DFT results

When orthorhombic BaSi2 in Pnma is calculated with r2SCAN shifted to the HSE06 gap, the refractive index n (λ → ∞) is 3.38, the high-frequency dielectric constant ε_∞ is 11.5, the index of refraction at 589 nm is 4.21, the double refraction at long wavelengths is 0.041, the double refraction for 589 nm light is 0.745 and the lowest photon energy with direct absorption coefficient α_dir ≥ 1 μm⁻¹ is 1.43 eV. When Ca2Ir2Ga3 in C2/m, no. 12 is calculated with r²SCAN, the CIELAB lightness is 75, the color coordinate a* is 4, the CIE 1976 b* coordinate is 8 and the metric chroma C*_ab is 9. We ran r²SCAN on NiPdAuSn in F-43m, no. 216 and found that its shortest Ni–Au bond length is 2.73 Å, its shortest Ni–Sn bond length is 2.73 Å and its shortest Pd–Au bond length is 2.73 Å. When Ga2GeV12S24 in Imm2, no. 44 is calculated with r²SCAN, the shortest Ge–S bond length is 2.25 Å, the shortest V–S bond length is 2.28 Å and the shortest Ga–S bond length is 2.29 Å.